First-principles data

When the etch step (*NH)3SiF + CH3F(g) → (*NH)2SiF2 + *NH(CH3) (CH3F breaking the Si-N back bond; NH in place of three of the site's O neighbours) on silanol-terminated alpha-cristobalite SiO2 (101) surface, 4.9 OH nm⁻², all single silanols (1.63 nm² slab cell) is calculated with r2SCAN+rVV10, the r(Si–F) for the newly formed bond, product is 1.61 Å and the r(N–C) for the newly formed bond, product is 1.49 Å. We ran r2SCAN+rVV10 on the etch step (*Si)2(*SiH)SiF + HF(g) → (*Si)(*SiH)SiF2 + *SiH (HF breaking the Si-Si back bond; doped with As; As in place of a subsurface Si, two bonds from the site) on Si(100)-2×1 with the dangling bond of every dimer atom saturated by one H (A_cell = 1.18 nm²) (remark: a state is metallic, and so sensitive to the k-mesh; for very heavy doping, and the dopant's effect is uncertain by about 0.1 eV) and found that its length of the new silicon–fluorine bond in the reaction product is 1.60 Å and its length of the new silicon–hydrogen bond in the reaction product is 1.49 Å.